Calculated properties

PBEsol run on TiZrN2 (P-6m2) finished: theoretical band gap = 0.00 eV
rVV10 run on 1T-RhTe2 (P-3m1) finished: theoretical band gap = 0.00 eV; vs measured: RhTe2 (phase not stated): band gap 0 eV (a metal, no gap)
HSE06@PBE run on Sn3HfO8 (I-42m, #121) finished: theoretical band gap = 3.39 eV
RPBE run on BaCd2Sb2 (P-3m1) finished: theoretical band gap = 0.00 eV
GW (G₀W₀@PBE) run on CsSnClI2 (Pmmm), -1.5% uniaxial strain along [010] finished: theoretical band gap = 2.58 eV
PBE run on AuNaSe (P6_3/mmc, #194) finished: theoretical band gap = 0.00 eV
HSE06 run on PbRbI2Br (Pmmm, #47), pressurized to 4 GPa finished: theoretical band gap = 1.62 eV
PBE run on Au3Mn (Cmmm, #65) (remark: not the ground state) finished: theoretical band gap = 0.00 eV
HSE06@PBE run on Bi2TeSe (P3m1), +2% biaxial strain in the (0001) plane (remark: doubtful: the step to a band edge, which was taken from another method's bands, may not hold here) finished: theoretical band gap = 0.31 eV
r2SCAN run on PbSnSi6 (R3m, #160), -0.5% equibiaxial strain in (0001) finished: theoretical band gap = 0.00 eV
PBEsol run on TiHfSnCaO6 (F-43m, #216) finished: theoretical band gap = 2.29 eV
PBEsol run on Na2BaSnO4 (P-6m2) finished: theoretical band gap = 0.00 eV
HSE03 run on HfGeO4 (P-4m2) finished: theoretical band gap = 2.31 eV
LDA run on zirconia (P4_2/nmc, #137) finished: theoretical band gap = 3.95 eV; vs measured: band gap 5.8 eV (tetragonal)
HSE06 run on HfMg2GeO6 (R3, #146) finished: theoretical band gap = 5.48 eV
GLLB-SC run on TiGeSiO6 (P2, #3) finished: theoretical band gap = 6.84 eV